Simulation summary

- Ni₂InF₈ (space group C2/m): PBEsol+SOC (remark: not the ground state) average DOS within approximately ±0.4 eV of the Fermi level 0.666 states/eV per atom, max. atomic spin moment m_s 1.329 μ_B, largest single-atom μ_orb (magnitude) 0.150 μ_B